DFT results

Crystal; Symmetry; Theory; Nearest neighbours (Cu–Al) [Å]; Nearest neighbours (Pd–Al) [Å]; Nearest neighbours (Hf–Cu) [Å]
Hf2PdCu3Al2; P3m1; r²SCAN; 2.50; 2.57; 2.65